DFT results

the reaction MoO2Br2* → MoO2Br* + Br* on Mo(110) precovered with 10.7 H per nm², 1.12 nm² cell by harmonic transition-state theory on rev-vdW-DF2 (remark: this method missed its lab check on clean surfaces' barriers; it may split as it lands; the layer rearranges into a higher form than its reference, and a lower one may exist; may be too fast, as any rise to the separated fragments isn't counted) → log10 of the forward rate constant in s⁻¹ at 200 °C 10.5, log10 of the forward rate constant in s⁻¹ at 300 °C 10.9, log10 of the forward rate constant in s⁻¹ at 400 °C 11.2
the reaction CH3C(C)C(CH3)CHO* + O* → CH3C(C)C(CH3)CO* + OH* on Ru(10-15) by harmonic transition-state theory on rev-vdW-DF2 (remark: this method missed its lab check on barriers) → log10 of the forward rate coefficient in s⁻¹ per surface site at 200 °C, for unit coverages of the reactants -5.8, log10 of the forward rate coefficient in s⁻¹ per surface site at 300 °C, for unit coverages of the reactants -2.5, log10 of the forward rate coefficient in s⁻¹ per surface site at 400 °C, for unit coverages of the reactants -0.1, log10 of the reverse rate constant in s⁻¹ at 300 °C, per site at unit coverages -3.3
reaction Ru(CH3C(O)CC(CH3)O)(acac)* → Ru(acac)* + CH3C(O)CC(CH3)O* on Ru/Si-terminated CsCl-type RuSi(110), acac: acetylacetonate by harmonic transition-state theory on RPBE//rev-vdW-DF2 (remark: the saddle has no imaginary mode on a rigid slab) → log10 of the forward rate constant in s⁻¹ at 200 °C 5.2, log10 of the forward rate constant in s⁻¹ at 300 °C 6.7, log10 of the forward rate constant in s⁻¹ at 400 °C 7.8, log10 of the reverse rate constant in s⁻¹ at 300 °C, per site at unit coverages -6.7
dissociation of adsorbed cyclo[CH(SiCl)CHCHCHCH] into adsorbed Cp and adsorbed SiCl on Si-terminated C54-TiSi2(111) by harmonic transition-state theory on rev-vdW-DF2 (remark: this method missed its lab check on barriers) → log10 of the forward rate constant in s⁻¹ at 200 °C 4.6, log10 of the forward rate constant in s⁻¹ at 300 °C 6.0, log10 of the forward rate constant in s⁻¹ at 400 °C 7.0
the reaction cyclo[CH(SiCl2)CHCHCHCH]* → (Cp)* + SiCl2* on Si-terminated TiSi(210) (axes b < c < a) by harmonic transition-state theory on RPBE//rev-vdW-DF2 (remark: the saddle has no imaginary mode on a rigid slab; the saddle is mainly another motion than the bond's breaking) → log10 of the forward rate constant in s⁻¹ at 200 °C 7.2, log10 of the forward rate constant in s⁻¹ at 300 °C 8.0, log10 of the forward rate constant in s⁻¹ at 400 °C 8.5, log10 of the reverse rate constant in s⁻¹ at 300 °C, per site at unit coverages 6.0
conversion of adsorbed AlH3F and adsorbed RuF4 into adsorbed RuHF4 and adsorbed AlH2F on Al-terminated RuAl(100) by harmonic transition-state theory on rev-vdW-DF2 (remark: this method missed its lab check on barriers; the barrier may be too low, as DFT didn't follow the whole path) → log10 of the forward rate coefficient in s⁻¹ per surface site at 200 °C, for unit coverages of the reactants -5.0, log10 of the forward rate coefficient in s⁻¹ per surface site at 300 °C, for unit coverages of the reactants -1.7, log10 of the forward rate coefficient in s⁻¹ per surface site at 400 °C, for unit coverages of the reactants 0.6, log10 of the reverse rate constant in s⁻¹ at 300 °C, per site at unit coverages 5.1
the reaction Ir(CH2CHCHCH2)(Cp)* + O* → Ir(cyclo[CCHCHCHCH])(CH2CHCHCH2)* + OH* on Ir(211) by harmonic transition-state theory on optB88-vdW//rev-vdW-DF2 (remark: the same calculation in rev-vdW-DF2 missed its lab check on barriers; the barrier may be far too high, as the path may not begin at the reactant's lowest pose) → log10 of the forward rate coefficient in s⁻¹ per surface site at 200 °C, for unit coverages of the reactants 0.4, log10 of the forward rate coefficient in s⁻¹ per surface site at 300 °C, for unit coverages of the reactants 2.6, log10 of the forward rate coefficient in s⁻¹ per surface site at 400 °C, for unit coverages of the reactants 4.2, log10 of the reverse rate constant in s⁻¹ at 300 °C, per site at unit coverages -11.2
loss of one I atom from adsorbed Al(CH2CHCH2)I to the Al/Ir-terminated IrAl(110) surface, leaving Al(CH2CHCH2)* and I* by harmonic transition-state theory on RPBE//rev-vdW-DF2 (remark: DFT didn't follow the whole path) → log10 of the forward rate constant in s⁻¹ at 200 °C 8.6, log10 of the forward rate constant in s⁻¹ at 300 °C 9.5, log10 of the forward rate constant in s⁻¹ at 400 °C 10.2, log10 of the reverse rate constant in s⁻¹ at 300 °C, per site at unit coverages 11.4
C–H bond scission in CH* to give C* and H* on Rh(111) at a precoverage of 4.0 C/nm², 1.01 nm² cell by harmonic transition-state theory on RPBE//rev-vdW-DF2 → log10 of the forward rate constant in s⁻¹ at 200 °C -0.2, log10 of the forward rate constant in s⁻¹ at 300 °C 2.2, log10 of the forward rate constant in s⁻¹ at 400 °C 3.9, log10 of the reverse rate constant in s⁻¹ at 300 °C, per site at unit coverages 8.4
CH3CH2C(O)CHCHCHCH* + O* → CH3CHC(O)CHCHCHCH* + OH* step on the (111) surface of Ni by harmonic transition-state theory on r2SCAN+rVV10//rev-vdW-DF2 (remark: the same calculation in rev-vdW-DF2 missed its lab check on barriers; the barrier may be too low, as DFT didn't follow the whole path) → log10 of the forward rate coefficient in s⁻¹ per surface site at 200 °C, for unit coverages of the reactants 6.7, log10 of the forward rate coefficient in s⁻¹ per surface site at 300 °C, for unit coverages of the reactants 7.8, log10 of the forward rate coefficient in s⁻¹ per surface site at 400 °C, for unit coverages of the reactants 8.5
loss of one H atom from adsorbed CH3NCH2 to the N/Ti-terminated TiN(100) surface, leaving CH3NCH* and H* by harmonic transition-state theory on RPBE//rev-vdW-DF2 → log10 of the forward rate constant in s⁻¹ at 200 °C -0.7, log10 of the forward rate constant in s⁻¹ at 300 °C 1.4, log10 of the forward rate constant in s⁻¹ at 400 °C 3.0, log10 of the reverse rate constant in s⁻¹ at 300 °C, per site at unit coverages 6.3, reactive sticking coefficient at 300 °C (log10) -13.4
reaction Ti(CH3)CpCl2* → TiCpCl2* + CH3* on Al-terminated Al3Ti(110) by harmonic transition-state theory on RPBE//rev-vdW-DF2 (remark: the barrier may be far too high, as the path may not begin at the reactant's lowest pose; only an estimate, as no saddle converged) → log10 of the forward rate constant in s⁻¹ at 200 °C 8.2, log10 of the forward rate constant in s⁻¹ at 300 °C 9.0, log10 of the forward rate constant in s⁻¹ at 400 °C 9.5, log10 of the reverse rate constant in s⁻¹ at 300 °C, per site at unit coverages -1.1
SiHI* -> SiH* + I* on IrSi(011) with Si termination, in the b < a < c setting by harmonic transition-state theory on rev-vdW-DF2 (remark: this method missed its lab check on barriers) → log10 of the forward rate constant in s⁻¹ at 200 °C 8.7, log10 of the forward rate constant in s⁻¹ at 300 °C 9.4, log10 of the forward rate constant in s⁻¹ at 400 °C 9.9, log10 of the reverse rate constant in s⁻¹ at 300 °C, per site at unit coverages 10.0
reaction between adsorbed Al(N(CH3)2)3 and adsorbed TaBr5 yielding Al(N(CH3)2)3Br and TaBr4 adsorbates on aluminum-terminated Al3Ta(110) by harmonic transition-state theory on optB88-vdW//rev-vdW-DF2 (remark: the same calculation in rev-vdW-DF2 missed its lab check on barriers) → log10 of the forward rate coefficient in s⁻¹ per surface site at 200 °C, for unit coverages of the reactants 2.3, log10 of the forward rate coefficient in s⁻¹ per surface site at 300 °C, for unit coverages of the reactants 4.3, log10 of the forward rate coefficient in s⁻¹ per surface site at 400 °C, for unit coverages of the reactants 5.6, log10 of the reverse rate constant in s⁻¹ at 300 °C, per site at unit coverages -1.6
*C2H5 → *CH3CH + *H on t-MoSi2(112) (tetragonal phase, Si-terminated) by harmonic transition-state theory on r2SCAN+rVV10//rev-vdW-DF2 (remark: the same calculation in rev-vdW-DF2 missed its lab check on barriers; the barrier may be too low, as DFT didn't follow the whole path) → log10 of the forward rate constant in s⁻¹ at 200 °C -2.1, log10 of the forward rate constant in s⁻¹ at 300 °C 0.4, log10 of the forward rate constant in s⁻¹ at 400 °C 2.2, log10 of the reverse rate constant in s⁻¹ at 300 °C, per site at unit coverages 3.5
the reaction CHCHCHCHCHCHCC* → CHCHCHCC* + CHCHCH* on Cu(111) by harmonic transition-state theory on rev-vdW-DF2 (remark: this method missed its lab check on barriers) → log10 of the forward rate constant in s⁻¹ at 200 °C -1.8, log10 of the forward rate constant in s⁻¹ at 300 °C 0.8, log10 of the forward rate constant in s⁻¹ at 400 °C 2.6, log10 of the reverse rate constant in s⁻¹ at 300 °C, per site at unit coverages 10.5